Calculated properties

vacancy-compensated Al-doped Hf0.5Zr0.5O2 in the antipolar Pbca structure, 12.5% Al on cation sites, 3.12% V_O on O sites, clamped to the polar phase's (001) plane at -2% biaxial strain, in its own lowest orientation, one quasi-random Hf14Zr14Al4O62 cell by HSE06 on r2SCAN+rVV10 geometries (remark: not checked against measurements) → relative energy ΔE (vs. monoclinic film) 58.0 meV per formula unit
vacancy-compensated Ga-doped ZrO2 in the antipolar Pbca structure, 12.5% Ga on cation sites, 3.12% V_O on O sites, clamped to the polar phase's (001) plane at -2% biaxial strain, in its own lowest orientation, one quasi-random Zr28Ga4O62 cell by r2SCAN+rVV10 (remark: not checked against measurements) → relative energy ΔE (vs. monoclinic film) 25.6 meV per formula unit
Al-doped, O-deficient tetragonal HfO2 (P42/nmc) with Al on 12.5% of cation sites and compensating vacancies on 3.12% of O sites, clamped to the polar phase's (111) plane at +2% biaxial strain, in its own lowest orientation, one quasi-random Hf28Al4O62 cell by HSE06 on r2SCAN+rVV10 geometries (remark: the same calculation in r2SCAN+rVV10 missed its lab check; the monoclinic phase is strongly distorted; the tetragonal cell is distorted, and is tetragonal only on average) → relative energy ΔE (vs. monoclinic film) -27.7 meV per formula unit